Computed values

MgZn₇O₈ (C2), neutral zinc vacancy (site 1 of 4), pure-element reservoirs, 32-atom supercell by WC (remark: doubtful: it includes the strain energy of another functional's geometry) -> defect formation energy 6.2 eV